Computed values

Interstitial Ir in monoclinic HfO2 (space group P21/c) (charge 0, spin 1/2, about C1 symmetry, nucleus: O with 3 Hf at 2.05 to 2.18 Å and 1 Ir at 2.47 Å, 2.47 Å from the atom with the most spin) was studied in DD-PBE0 on HSE06 geometries (remark: this charge is never the stable one; the sign means little, as η is near 1), where its e²qQ/h for ¹⁷O equals 1.30 MHz.

Within r2SCAN on HSE06 geometries, La on Zr's site next to a vacancy of O in ZrSiO4 (space group I41/amd) (charge +2, spin 1/2, about C1 symmetry, nucleus: O with 1 Si at 1.65 Å and 2 Zr at 2.19 to 2.29 Å, 2.29 Å from the atom with the most spin) (remark: the defect's images may have set the spin's place) is found to have an e²qQ/h for ¹⁷O of 3.52 MHz and a Voronoi spin population of the atom of 0.301 electrons.

A H interstitial defect adjacent to Al on the Si site in hafnon (hafnium(IV) silicate) (charge -1, spin 1/2, about C1 symmetry, nucleus: O with 1 Al at 1.75 Å, 1 H at 1.90 Å and 2 Hf at 2.04 to 2.20 Å, 1.9 Å from the atom with the most spin) was studied in r2SCAN on HSE06 geometries (remark: this charge is never the stable one), where its e²qQ/h for ¹⁷O equals 0.76 MHz and its Voronoi spin population of the atom equals 0.122 electrons.

Within r2SCAN on HSE06 geometries, F on O's site next to N on O's site in α-Al2O3 (space group R-3c) (charge -1, spin 1/2, about C1 symmetry, nucleus: O with 4 Al at 1.82 to 2.11 Å, 2.11 Å from the atom with the most spin) (remark: this charge is never the stable one) is found to have an e²qQ/h for ¹⁷O of 2.16 MHz and a Voronoi spin population of the atom of 0.046 electrons.

Hf on the Zr site adjacent to Ga on the Zr site in baddeleyite (zirconium(IV) oxide) (charge 0, spin 1/2, about C1 symmetry, nucleus: O with 1 Ga at 2.17 Å and 2 Zr at 2.28 to 2.29 Å, with the most spin) was studied in r2SCAN on HSE06 geometries (remark: a lower, rearranged state exists), where its e²qQ/h for ¹⁷O equals -13.0 MHz and its Voronoi spin population of the atom equals 0.807 electrons.

Na on the Zn site adjacent to Cu on the Zn site in zinc monoxide (charge 0, spin 1, about Cs symmetry, nucleus: O with 1 Cu at 1.84 Å, 2 Zn at 1.97 Å and 1 Na at 2.25 Å, 1.84 Å from the atom with the most spin) was studied in r2SCAN on HSE06 geometries (remark: the sign means little, as η is near 1), where its e²qQ/h for ¹⁷O equals -3.83 MHz.

Within r2SCAN on HSE06 geometries, N on O's site next to Ti on Mg's site in MgO (space group Fm-3m) (charge -1, spin 1, about C2 symmetry, nucleus: O with 5 Mg at 2.05 to 2.11 Å and 1 Ti at 2.20 Å, 2.2 Å from the atom with the most spin) is found to have an e²qQ/h for ¹⁷O of -0.55 MHz and a Voronoi spin population of the atom of 0.035 electrons.

Within HSE06, the O vacancy adjacent to Mg on the Ti site in rutile titanium(IV) oxide (charge -1, spin 1/2, about C1 symmetry, nucleus: O with 3 Ti at 1.88 to 2.04 Å, 2.04 Å from the atom with the most spin, mean of 2 alike) (remark: the sign means little, as η is near 1) is found to have an e²qQ/h for ¹⁷O of 1.26 MHz and an asymmetry parameter η of 0.95.